Calculated properties

crystal, system, functional, remark, result
gas-phase formation of InH₂Cl and AlH₂Cl from InHCl₂ and AlH₃ via ligand exchange, -, PW6B95-D3(BJ)//ωB97X-D3(BJ), not checked against measurements, enthalpy change of the reaction at 298 K -55.0 kJ mol⁻¹
gas-phase formation of InClF₂ and SiF(CH₃)₃ from InF₃ and SiCl(CH₃)₃ via ligand exchange, -, r2SCAN-D4//ωB97X-D3(BJ), not checked against measurements, enthalpy change of the reaction at 298 K -99.8 kJ mol⁻¹
gas-phase protolysis NiCp2 + CH3SH → Ni(CH3S)Cp + CpH, -, ωB97M-V//ωB97X-D3(BJ), this method missed its lab check on transition metals' reaction enthalpies, enthalpy change of the reaction at 298 K 68.9 kJ mol⁻¹; Gibbs free energy change for the reaction at 100 °C and 1 bar 56.1 kJ mol⁻¹; Gibbs free energy change for the reaction at 200 °C and 1 bar 53.3 kJ mol⁻¹; Gibbs free energy change for the reaction at 300 °C and 1 bar 50.6 kJ mol⁻¹; Gibbs free energy change for the reaction at 400 °C and 1 bar 48.0 kJ mol⁻¹
gas-phase formation of Ru(C₂H₅)Cl₃ and Al(C₂H₅)₂Cl from RuCl₄ and Al(C₂H₅)₃ via ligand exchange, -, PW6B95-D3(BJ)//ωB97X-D3(BJ), not checked against measurements; a ground state's spin is unsure, enthalpy change of the reaction at 298 K -158.8 kJ mol⁻¹
vapor-phase conversion of InCl₃ to In(CH₃CH(CH₃)O)Cl₂ by protonolysis with CH₃CH(CH₃)OH (byproduct HCl), -, CCSD(T)//ωB97X-D3(BJ), -, enthalpy change of the reaction at 298 K 65.2 kJ mol⁻¹
gas-phase formation of AlH₂(CH₃) and GeH₃CH₃ from AlH(CH₃)₂ and GeH₄ via ligand exchange, -, CCSD(T)//ωB97X-D3(BJ), not checked against measurements, enthalpy change of the reaction at 298 K 14.0 kJ mol⁻¹
gas-phase formation of WH₃Cl₂ and AlH₂Cl from WH₂Cl₃ and AlH₃ via ligand exchange, -, PBE0-D3(BJ)//ωB97X-D3(BJ), not checked against measurements; a structure keeps a stray imaginary mode; strong spin-orbit coupling is left out, enthalpy change of the reaction at 298 K -55.6 kJ mol⁻¹
gas-phase proton-transfer reaction NiCl₂ + H₂O₂ → Ni(OOH)Cl + HCl, -, PW6B95-D3(BJ)//ωB97X-D3(BJ), the same calculation in ωB97M-V missed its lab check on transition metals' reaction enthalpies, enthalpy change of the reaction at 298 K 40.5 kJ mol⁻¹
the gas-phase silylation MgCp2 + SiH4 → Mg(SiH3)Cp + CpH, -, CCSD(T)//ωB97X-D3(BJ), not checked against measurements, enthalpy change of the reaction at 298 K 136.3 kJ mol⁻¹
vapor-phase conversion of HfI₄ to Hf(N(CH₃)₂)I3 by protonolysis with HN(CH₃)₂ (byproduct HI), -, ωB97M-V//ωB97X-D3(BJ), this method missed its lab check on transition metals' reaction enthalpies, enthalpy change of the reaction at 298 K 36.6 kJ mol⁻¹; Gibbs free energy change for the reaction at 100 °C and 1 bar 36.5 kJ mol⁻¹; Gibbs free energy change for the reaction at 200 °C and 1 bar 36.4 kJ mol⁻¹; Gibbs free energy change for the reaction at 300 °C and 1 bar 36.1 kJ mol⁻¹; Gibbs free energy change for the reaction at 400 °C and 1 bar 35.7 kJ mol⁻¹
the gas-phase oxidative addition Mo(C6H6)(CO)2 + HCl → MoH(C6H6)Cl(CO)2, -, PBE0-D3(BJ)//ωB97X-D3(BJ), the same calculation in ωB97M-V missed its lab check on transition metals' reaction enthalpies; the path may end in a higher isomer of the product, enthalpy change of the reaction at 298 K -147.5 kJ mol⁻¹
the gas-phase protolysis Rh(CH3O)Cl2 + CH3OH → Rh(CH3O)2Cl + HCl, -, ωB97M-V//ωB97X-D3(BJ), this method missed its lab check on transition metals' reaction enthalpies, enthalpy change of the reaction at 298 K 27.1 kJ mol⁻¹; Gibbs free energy change for the reaction at 100 °C and 1 bar 37.0 kJ mol⁻¹; Gibbs free energy change for the reaction at 200 °C and 1 bar 39.6 kJ mol⁻¹; Gibbs free energy change for the reaction at 300 °C and 1 bar 42.0 kJ mol⁻¹; Gibbs free energy change for the reaction at 400 °C and 1 bar 44.3 kJ mol⁻¹
gas-phase formation of Ge(CH₂CH₃)₄ and ZnH(C₂H₅) from GeH(CH₂CH₃)₃ and Zn(C₂H₅)₂ via ligand exchange, -, PW6B95-D3(BJ)//ωB97X-D3(BJ), not checked against measurements, enthalpy change of the reaction at 298 K -14.0 kJ mol⁻¹
RuH(PF₃)₄ + NH₃ abstraction channel of the gas-phase RuH₂(PF₃)₄ + NH₂ reaction, -, ωB97M-V//ωB97X-D3(BJ), this method missed its lab check on transition metals' reaction enthalpies, enthalpy change of the reaction at 298 K -121.8 kJ mol⁻¹; Gibbs free energy change for the reaction at 100 °C and 1 bar -122.6 kJ mol⁻¹; Gibbs free energy change for the reaction at 200 °C and 1 bar -122.6 kJ mol⁻¹; Gibbs free energy change for the reaction at 300 °C and 1 bar -122.5 kJ mol⁻¹; Gibbs free energy change for the reaction at 400 °C and 1 bar -122.3 kJ mol⁻¹
the gas-phase silylation SiBr4 + Si2Cl6 → SiBr3SiCl3 + SiBrCl3, -, ωB97M-V//ωB97X-D3(BJ), not checked against measurements, enthalpy change of the reaction at 298 K -7.5 kJ mol⁻¹; Gibbs free energy change for the reaction at 100 °C and 1 bar -12.5 kJ mol⁻¹; Gibbs free energy change for the reaction at 200 °C and 1 bar -13.8 kJ mol⁻¹; Gibbs free energy change for the reaction at 300 °C and 1 bar -15.2 kJ mol⁻¹; Gibbs free energy change for the reaction at 400 °C and 1 bar -16.5 kJ mol⁻¹
AlH(CH₂)(CH₃) + CHF₃ abstraction channel of the gas-phase AlH(CH₃)₂ + CF₃ reaction, -, PW6B95-D3(BJ)//ωB97X-D3(BJ), -, enthalpy change of the reaction at 298 K -26.8 kJ mol⁻¹
gas-phase formation of GaH(C₂H₅)₂ and GeH₃CH₂CH₃ from Ga(C₂H₅)₃ and GeH₄ via ligand exchange, -, CCSD(T)//ωB97X-D3(BJ), not checked against measurements, enthalpy change of the reaction at 298 K 2.3 kJ mol⁻¹
Ti(CH₃)Cl₂ + SiCl₄ abstraction channel of the gas-phase Ti(CH₃)Cl₃ + SiCl₃ reaction, -, PBE0-D3(BJ)//ωB97X-D3(BJ), the same calculation in ωB97M-V missed its lab check on transition metals' reaction enthalpies, enthalpy change of the reaction at 298 K -44.1 kJ mol⁻¹
VOCl₂ + SiCl₄ abstraction channel of the gas-phase VOCl₃ + SiCl₃ reaction, -, ωB97M-V//ωB97X-D3(BJ), this method missed its lab check on transition metals' reaction enthalpies, enthalpy change of the reaction at 298 K -176.2 kJ mol⁻¹; Gibbs free energy change for the reaction at 100 °C and 1 bar -174.6 kJ mol⁻¹; Gibbs free energy change for the reaction at 200 °C and 1 bar -173.8 kJ mol⁻¹; Gibbs free energy change for the reaction at 300 °C and 1 bar -173.0 kJ mol⁻¹; Gibbs free energy change for the reaction at 400 °C and 1 bar -172.1 kJ mol⁻¹
gas-phase addition Mo((CH₃)₃CN)2(N(CH₃)₂)2 + SiH₄ → Mo((CH₃)₃CNH)((CH₃)₃CN)(N(CH₃)₂)2(SiH₃), -, ωB97M-V//ωB97X-D3(BJ), not checked against measurements, enthalpy change of the reaction at 298 K 25.0 kJ mol⁻¹; Gibbs free energy change for the reaction at 100 °C and 1 bar 90.2 kJ mol⁻¹; Gibbs free energy change for the reaction at 200 °C and 1 bar 106.6 kJ mol⁻¹; Gibbs free energy change for the reaction at 300 °C and 1 bar 122.7 kJ mol⁻¹; Gibbs free energy change for the reaction at 400 °C and 1 bar 138.3 kJ mol⁻¹
the gas-phase insertion SnCl2 + GeH2 → Sn(GeH2Cl)Cl, -, PBE0-D3(BJ)//ωB97X-D3(BJ), the bond is only partly broken in the product, enthalpy change of the reaction at 298 K -153.3 kJ mol⁻¹
the gas-phase abstraction Ni(dmap)2 + CH3 → Ni(CH3N(CH2)CH2CH(CH3)O)(dmap) + CH4, dmap: 1-dimethylamino-2-propoxide, PBE0-D3(BJ)//ωB97X-D3(BJ) (ωB97X-V for some structures), the same calculation in ωB97M-V missed its lab check on transition metals' reaction enthalpies; spin-contaminated, enthalpy change of the reaction at 298 K -78.8 kJ mol⁻¹
the gas-phase ligand exchange TaBr5 + GeH4 → TaHBr4 + GeH3Br, -, PBE0-D3(BJ)//ωB97X-D3(BJ), not checked against measurements, enthalpy change of the reaction at 298 K 40.2 kJ mol⁻¹
gas-phase reaction Mo(MeCp)(CO)(NO) + Si(NH2)(OSiH3)3 → MoH(NHSi(OSiH3)3)(MeCp)(CO)(NO), second reactant: a molecular model of an amino group on oxide; surface modeled: silicon oxynitride, r2SCAN-D4//ωB97X-D3(BJ), not checked against measurements; the path may end in a higher isomer of the product, enthalpy change of the reaction at 298 K -98.6 kJ mol⁻¹